Simulation summary

SnPb2MgSe4 (space group P-1, No. 2), neutral Se vacancy (V_Se) (next to 2 Mg, 3 Pb and 1 Sn), relative to the pure elements, supercell of 32 atoms by PET-OMat-S (machine-learned potential) → E_f 2.25 eV
CoLa2MgC (space group P4/mmm, No. 123), neutral native C interstitial (C_i), relative to the pure elements, supercell of 30 atoms by r²SCAN → E_f -0.29 eV
GaIn2Te2Se (space group I4mm, No. 107), neutral Te vacancy (V_Te) (next to 4 Ga and 2 In), relative to the pure elements, supercell of 30 atoms by MS1 (remark: doubtful: it includes the strain energy of another functional's geometry) → E_f 0.63 eV
PdUSb2 (space group P4/nmm, No. 129), neutral Pd vacancy (V_Pd), relative to the pure elements, supercell of 32 atoms by r²SCAN (remark: doubtful: it includes the strain energy of another functional's geometry) → E_f -0.78 eV